Calculated properties

When InGa6P4Sb3 [Cm] (on the lattice of InGa6As4Sb3) is calculated with r2SCAN meta-GGA, the average nearest-neighbour interatomic distance is 2.487 angstrom and the average distance from the P site to its 4 nearest neighbors is 2.488 angstrom.